Al-on-In substitutional defect near the amorphous HfO<sub>2</sub>/amorphous In<sub>2</sub>O<sub>3</sub> heterointerface (in the amorphous In<sub>2</sub>O<sub>3</sub>, 3.0 Å away from interface 1) was studied in DFT-r2SCAN (remark: one site in one model; a metastable level in HSE06; the glass itself may hold the carrier; the same calculation in HSE06 missed its lab check), where its (+1/0) charge transition level above the VBM of amorphous In<sub>2</sub>O<sub>3</sub> equals 0.33 eV.